With PBE0-D3(BJ) on r2SCAN+rVV10 geometries, we obtain for one Kr atom in Si₃₀C₁₀O₅₅H₃₀ supercell representing OSG (SiCOH) with 1 terminal methyl per 3 Si (bottleneck geometry for a single cell: centre to nearest atom of the empty glass 1.52 Å, shortest guest–glass separation Kr···H 2.78 Å) (remark: not checked against measurements; the glass is a bond-switching model) an overall permeation barrier along the optimal minimum-energy path (MEP) through the glass, referenced to the isolated gas species of 0.11 eV and a migration barrier from the lowest-energy site to the highest saddle point on the most favorable path through the glass of 0.36 eV. Calculations on one CH4 molecule in amorphous silicon oxycarbide with 9% C and no H (modelled as Si42C10O64) with PBE0-D3(BJ) on r2SCAN+rVV10 geometries (remark: not checked against measurements; the glass is a bond-switching model) yield a median activation energy of permeability for 5 model cells (peak of the lowest-barrier path across the glass, gas-phase reference) of 1.08 eV and a median of E_TS − E_min for diffusion over 5 cells (TS: highest point of the easiest path through the glass, min: lowest-energy site) of 1.46 eV.